DFT results

Crystal	Space group	Method	Remark	ΔHf [eV per atom]
hexagonal Pb3Si3P8	P-6	LDA	doubtful: it includes the strain energy of another functional's geometry	0.34